According to HSE, Fe(Hf) in ordered Hf0.5Zr0.5O2 (Pc) (μ_tot(q = 0) = 6 μB, μ_tot(q = -1) = 5 μB) (remark: the same atoms are lower as another defect; the spin is unsure; such energies were too low in their lab check) has an Eem^vert (e⁻ capture, initial q = 0) of 3.45 eV.

According to HSE, the Zr(Ga)–V(Ga) complex in monoclinic Ga2O3 (on the 4-fold O-coordinated Ga site (mean Ga–O 1.84 Å) and the 6-fold O-coordinated Ga site (mean Ga–O 2.00 Å), magnetic moment 1 μB in the -1 charge state and 0 μB in the -2 state, metastable configuration for charges -1 and -2) (remark: one charge is never the lowest (negative U); such energies were too low in their lab check) has an Eem^vert (e⁻ capture, initial q = -1) of 0.81 eV and an optical ionization energy (vertical) for electron detrapping from charge -2 of 3.34 eV.